First-principles data

crystal, case, theory, remark, quadrupole coupling C_Q of ⁶⁷Zn [MHz]
a-InGaZnO₄ model prepared by cooling at 3 K/ps, "Zn atom (bonded to 5 O at 1.95 to 2.38 Å), quenched structure 2, no defects", HSE06 on r²SCAN geometries, such values missed their lab check; a learned potential made the glass, -27.3